[DFT (PBEsol)] InGaN2 (P-4m2), Eu substituting for In, under -0.5% of biaxial strain in the (001) plane (on the ordered crystal's own axes), 25% Eu: M_tot per cell = 6 Bohr magnetons, max. atomic spin moment ms = 5.947 Bohr magnetons
[DFT (PBEsol)] SiCO4 (P1, no. 1), Al on the C site (AlC) (site 1 of 2), 1 out of 4: M_tot per cell = 1 Bohr magnetons, max. atomic spin moment ms = 0.108 Bohr magnetons
[DFT (PBE)] hexagonal RbMgF3 (P63/mmc), neutral Rb vacancy (site 1 of 2), 30-atom cell: M_tot per cell = 1.001 Bohr magnetons, max. atomic spin moment ms = 0.180 Bohr magnetons
[DFT (PBEsol)] H6AlO4Cl (C2/c, no. 15), S on the Cl site (SCl), 1 out of 4: M_tot per cell = 1 Bohr magnetons, max. atomic spin moment ms = 0.507 Bohr magnetons